Computed values

Si(100)-(2×1), with one F on each dimer atom, etch step (*Si)2(*SiF)SiF + NH3(g) → (*Si)2(*SiF)Si(NH2) + HF(g) (NH3 replacing F), 1.18 nm² cell; transition-state theory on r2SCAN+rVV10 (remark: this method missed its lab check on barriers; the products lie above the transition state); log10 of the rate of crossing the barrier in s⁻¹ (from the gas at 1 Torr, per free site, 25 °C): -1.0; log10 of the rate of crossing the barrier in s⁻¹ (from the gas at 1 Torr, per free site, 250 °C): 0.4; log10 of the rate of crossing the barrier in s⁻¹ (from the gas at 1 Torr, per free site, 600 °C): 1.3; log10 of the rate constant of crossing the barrier in s⁻¹ (from the adsorbed state, 25 °C): -0.3; log10 of the rate constant of crossing the barrier in s⁻¹ (from the adsorbed state, 250 °C): 4.9; log10 of the rate constant of crossing the barrier in s⁻¹ (from the adsorbed state, 600 °C): 7.6